Calculated properties

interstitial H near the interface of pseudomorphic Si0.75Ge0.25 on Si(001), 4.1 Å from interface 1 on the Si0.75Ge0.25 side, q = +1: bonded to 1 Ge and 1 Si, q = -1: bonded to 1 Si by HSE06 (remark: one site in one model; a metastable level; this method missed its lab check; includes rebonding) → vertical level above valence band of Si0.75Ge0.25 (charge +1 to 0) 0.77 eV, relaxation energy after the vertical transition (charge +1 to 0) 0.10 eV, vertical level above valence band of Si0.75Ge0.25 (charge 0 to +1) 0.62 eV, relaxation energy after the vertical transition (charge 0 to +1) 0.05 eV, mass-weighted displacement ΔQ between the charge states (+1/0) 7.1 amu^½ Å
interstitial H atom close to the interface of HfO2/SiO2 with Si0.75Ge0.25(001) pseudomorphically strained to Si, Si0.75Ge0.25 side of interface 4 with SiO2 (lower Si0.75Ge0.25(001) face), distance 0.4 Å, bonded neighbors 2 Si for charge +1 and 1 Si for charge -1 by HSE06 (remark: one site in one model; a metastable level; this method missed its lab check; includes rebonding) → vertical level above valence band of Si0.75Ge0.25 (charge 0 to +1) 0.09 eV, relaxation energy after the vertical transition (charge 0 to +1) 0.64 eV, mass-weighted displacement ΔQ between the charge states (+1/0) 5.8 amu^½ Å
SiO2 on strained Si0.75Ge0.25(110), lattice-matched in-plane to Si, Si dangling bond (backed by three Si, a centre of the Pb family) near the interface, Si0.75Ge0.25 side of interface 2, d = 0.8 Å by HSE06 (remark: one site in one model; this method failed its lab check on Si and SiC) → vertical level above valence band of Si0.75Ge0.25 (charge 0 to -1) 1.14 eV, relaxation energy after the vertical transition (charge 0 to -1) 0.29 eV, vertical level above valence band of Si0.75Ge0.25 (charge -1 to 0) 0.47 eV, relaxation energy after the vertical transition (charge -1 to 0) 0.38 eV, mass-weighted displacement ΔQ between the charge states (0/-1) 2.8 amu^½ Å